Calculated properties

r2SCAN meta-GGA run on Ca5As4P4 [C2/m] finished: vibrational free energy (50 K) = 37 meV/atom, vibrational free energy (100 K) = 33 meV/atom, vibrational free energy (200 K) = 17 meV/atom, vibrational free energy (298 K) = -10 meV/atom, vibrational free energy (600 K) = -134 meV/atom, vibrational free energy (1000 K) = -357 meV/atom